Task: estimate the ωB97X-D3(BJ) result for gaseous Ta(SiF2I)I4.
Answer: dipole moment μ 1.06 D

Q: What does PBE0-D3(BJ) give for gaseous Pd(hfac)2 (hfac: hexafluoroacetylacetonato)?
A: The electric dipole moment is 0.00 D, the HOMO energy, E_HOMO is -7.88 eV, the calculated E_gap (HOMO-LUMO) is 4.67 eV, the ZPVE is 358.6 kJ mol⁻¹, the standard absolute molar entropy, 298 K is 698 J/(mol K) and the harmonic frequency of the mode with the highest IR intensity is 1242 1/cm.

Q: What does ωB97M-V without VV10//ωB97X-D3(BJ) give for gaseous SnBr4 (name: tin tetrabromide)?
A: The μ is 0.01 D.

Task: estimate the scalar-relativistic r2SCAN result for a pair of neutral Zn and Mo atoms in vacuum (lowest electronic state found, positive when Mo carries the partial positive charge).
Answer: net electric dipole at a pair distance of 0.7 Å 3.58 D, net electric dipole at a pair distance of 0.8 Å 4.00 D, net electric dipole at a pair distance of 0.9 Å 4.28 D, net electric dipole at a pair distance of 1 Å 5.05 D, net electric dipole at a pair distance of 1.1 Å 4.71 D and net electric dipole at a pair distance of 1.2 Å 4.62 D

Q: What does PBE0-D3(BJ) give for gaseous BMe2(NEtMe)?
A: The electric dipole moment is 1.27 D, the HOMO energy, E_HOMO is -6.87 eV, the calculated E_gap (HOMO-LUMO) is 6.67 eV, the ZPVE is 498.1 kJ mol⁻¹, the standard absolute molar entropy, 298 K is 405 J/(mol K) and the harmonic frequency of the mode with the highest IR intensity is 1544 1/cm.

Q: What does PBE0-D3(BJ) give for gaseous [Zn(NH2)2]2?
A: The electric dipole moment is 0.00 D, the HOMO energy, E_HOMO is -6.20 eV, the calculated E_gap (HOMO-LUMO) is 5.34 eV, the ZPVE is 271.3 kJ mol⁻¹, the standard absolute molar entropy, 298 K is 423 J/(mol K) and the harmonic frequency of the mode with the highest IR intensity is 778 1/cm.

Q: What does rev-vdW-DF2 give for gaseous Cu(C7H11N2)(C6H12) (C7H11N2 has SMILES CC([NH-])=CC1=NCCC1, C6H12 has SMILES C=CC(C)(C)C) (from the crystal with space group P212121, 4 formula units per primitive cell)?
A: The dipole moment μ is 0.25 D, the mean bond length ⟨d(Cu–N)⟩ is 1.906 Å and the mean bond length ⟨d(Cu–C)⟩ is 1.990 Å.

Q: What does PBE0-D3(BJ) give for gaseous [GaCl2Br]2?
A: The electric dipole moment is 0.02 D, the HOMO energy, E_HOMO is -8.97 eV, the calculated E_gap (HOMO-LUMO) is 6.73 eV, the ZPVE is 21.1 kJ mol⁻¹, the standard absolute molar entropy, 298 K is 507 J/(mol K) and the harmonic frequency of the mode with the highest IR intensity is 307 1/cm.

Task: estimate the ωB97M-V without VV10//ωB97X-D3(BJ) result for gaseous pyrrole.
Answer: μ 1.87 D and mean static electronic polarisability 8.05 Å3

Q: What does ωB97M-V without VV10//ωB97X-D3(BJ) give for gaseous AlF3(CO) (name: carbonyltrifluoroaluminium)?
A: The μ is 3.30 D.

Task: estimate the PBE0-D3(BJ) result for gaseous Ni(tmeda)Cl2 (tmeda: tetramethylethylenediamine).
Answer: dipole moment μ 7.77 D, HOMO eigenvalue -6.90 eV, calculated ΔE_HOMO-LUMO 5.13 eV, zero-point vibrational energy 604.5 kJ mol⁻¹ and S⦵ at 298 K 502 J/(mol K)

Task: estimate the scalar-relativistic r2SCAN result for an isolated pair of neutral La and Ta atoms (lowest electronic state found, positive if the Ta end is positive).
Answer: net electric dipole at a pair distance of 0.4 Å 0.62 D, net electric dipole at a pair distance of 0.45 Å -0.85 D, net electric dipole at a pair distance of 0.5 Å -1.40 D, net electric dipole at a pair distance of 0.6 Å -2.54 D, net electric dipole at a pair distance of 0.7 Å -4.50 D and net electric dipole at a pair distance of 0.8 Å -6.41 D

Q: What does ωB97X-D3(BJ) give for gaseous MoOF2?
A: The dipole moment μ is 0.19 D.

Task: estimate the scalar-relativistic r2SCAN result for an isolated pair of neutral Li and Y atoms (lowest electronic state found, positive if the Y end is positive).
Answer: net electric dipole at a pair distance of 0.35 Å 0.31 D, net electric dipole at a pair distance of 0.4 Å 0.29 D, net electric dipole at a pair distance of 0.45 Å -0.03 D, net electric dipole at a pair distance of 0.5 Å 0.18 D, net electric dipole at a pair distance of 0.6 Å 2.05 D and net electric dipole at a pair distance of 0.7 Å 2.81 D

Q: What does ωB97M-V without VV10//ωB97X-D3(BJ) give for gaseous YI3 (name: yttrium triiodide)?
A: The μ is 0.02 D.

Task: estimate the scalar-relativistic r2SCAN result for an isolated pair of neutral F and Cl atoms (lowest electronic state found, positive if the Cl end is positive).
Answer: net electric dipole at a pair distance of 0.8 Å -4.39 D, net electric dipole at a pair distance of 0.9 Å -3.76 D, net electric dipole at a pair distance of 1 Å -2.93 D, net electric dipole at a pair distance of 1.1 Å -2.09 D, net electric dipole at a pair distance of 1.2 Å -1.33 D and net electric dipole at a pair distance of 1.3 Å -0.68 D

Task: estimate the PBE0-D3(BJ) result for gaseous B(tBu)Cl2.
Answer: electric dipole moment 1.48 D, HOMO energy, E_HOMO -8.48 eV, calculated E_gap (HOMO-LUMO) 7.22 eV, ZPVE 336.7 kJ mol⁻¹, standard absolute molar entropy, 298 K 391 J/(mol K) and harmonic frequency of the mode with the highest IR intensity 942 1/cm

Task: estimate the ωB97M-V without VV10//ωB97X-D3(BJ) result for gaseous Ga(NMe2)2 (name: bis(dimethylamido)gallium).
Answer: μ 0.19 D

Task: estimate the PBE0-D3(BJ) result for gaseous [W(NMe2)5]2 (remark: a ground state's spin is unsure).
Answer: electric dipole moment 0.01 D, HOMO energy, E_HOMO -4.02 eV, calculated E_gap (HOMO-LUMO) 2.98 eV, ZPVE 2163.0 kJ mol⁻¹, standard absolute molar entropy, 298 K 1126 J/(mol K) and harmonic frequency of the mode with the highest IR intensity 2977 1/cm

Q: What does PBE0-D3(BJ) give for gaseous Ca(acac)2 (acac: acetylacetonato)?
A: The electric dipole moment is 0.00 D, the HOMO energy, E_HOMO is -6.45 eV, the calculated E_gap (HOMO-LUMO) is 5.26 eV, the ZPVE is 589.2 kJ mol⁻¹, the standard absolute molar entropy, 298 K is 569 J/(mol K) and the harmonic frequency of the mode with the highest IR intensity is 1650 1/cm.

Task: estimate the rev-vdW-DF2 result for gaseous Ga(C12H22N3)(Me)2 (C12H22N3 has SMILES CN(C)Cc1ccc(CNC(C)(C)C)[n-]1) (from the crystal with space group P21/c, 4 formula units per primitive cell, hypothetical packing copied from the Al analogue).
Answer: dipole moment μ 2.35 D, mean bond length ⟨d(Ga–N)⟩ 2.205 Å and mean bond length ⟨d(Ga–C)⟩ 1.982 Å

Task: estimate the ωB97M-V without VV10//ωB97X-D3(BJ) result for gaseous Si(OMe)3(OEt) (name: ethoxytrimethoxysilane).
Answer: μ 0.24 D

Task: estimate the ωB97M-V without VV10//ωB97X-D3(BJ) result for gaseous NHiPr (name: isopropylaminyl radical).
Answer: μ 1.97 D

Task: estimate the scalar-relativistic r2SCAN result for a pair of neutral P and Zr atoms in vacuum (lowest electronic state found, positive when Zr carries the partial positive charge).
Answer: net electric dipole at a pair distance of 0.2 Å -0.71 D, net electric dipole at a pair distance of 0.25 Å -1.50 D, net electric dipole at a pair distance of 0.3 Å -2.50 D, net electric dipole at a pair distance of 0.35 Å -3.10 D, net electric dipole at a pair distance of 0.4 Å -3.45 D and net electric dipole at a pair distance of 0.45 Å 2.17 D

Task: estimate the ωB97X-D3(BJ) result for gaseous singlet NiH(SiH3)Cl2 (remark: spin-contaminated; a species has a lower, rearranged form; a species is a high-lying singlet, not what would really form).
Answer: dipole moment μ 1.72 D

Task: estimate the ωB97X-D3(BJ) result for gaseous IrH(CO)4.
Answer: dipole moment μ 0.79 D

Q: What does scalar-relativistic r2SCAN give for a pair of neutral Ge and Os atoms in vacuum (lowest electronic state found, positive when Os carries the partial positive charge)?
A: The net electric dipole at a pair distance of 1.4 Å is -0.75 D, the net electric dipole at a pair distance of 1.5 Å is -0.14 D, the net electric dipole at a pair distance of 1.6 Å is 0.55 D, the net electric dipole at a pair distance of 1.8 Å is 0.86 D and the net electric dipole at a pair distance of 2 Å is 0.76 D.

Task: estimate the PBE0-D3(BJ) result for gaseous AlCl2(dmae) (dmae: 2-dimethylaminoethoxo).
Answer: electric dipole moment 6.74 D, HOMO energy, E_HOMO -7.75 eV, calculated E_gap (HOMO-LUMO) 7.21 eV, ZPVE 394.5 kJ mol⁻¹, standard absolute molar entropy, 298 K 432 J/(mol K) and harmonic frequency of the mode with the highest IR intensity 561 1/cm

Q: What does ωB97M-V without VV10//ωB97X-D3(BJ) give for gaseous Al(vinyl)Cl (name: chloro(vinyl)aluminium)?
A: The μ is 1.97 D.

Task: estimate the PBE0-D3(BJ) result for gaseous RuF4.
Answer: electric dipole moment 0.00 D, HOMO energy, E_HOMO -10.08 eV, calculated E_gap (HOMO-LUMO) 3.99 eV, ZPVE 22.6 kJ mol⁻¹, standard absolute molar entropy, 298 K 339 J/(mol K) and harmonic frequency of the mode with the highest IR intensity 727 1/cm

Q: What does scalar-relativistic r2SCAN give for a pair of neutral Ar and Bi atoms in vacuum (lowest electronic state found, positive when Bi carries the partial positive charge)?
A: The net electric dipole at a pair distance of 0.7 Å is -1.45 D, the net electric dipole at a pair distance of 0.8 Å is -0.45 D, the net electric dipole at a pair distance of 0.9 Å is -1.69 D, the net electric dipole at a pair distance of 1 Å is -2.39 D, the net electric dipole at a pair distance of 1.1 Å is -3.26 D and the net electric dipole at a pair distance of 1.2 Å is -3.99 D.

Q: What does ωB97M-V without VV10//ωB97X-D3(BJ) give for gaseous NsBu2 (name: di-sec-butylaminyl radical)?
A: The μ is 1.33 D.